Within LDA+U, Ba3ZrTi2O9 in Amm2 (remark: doubtful) is found to have a cell volume per atom of 13.1 Å³ per atom.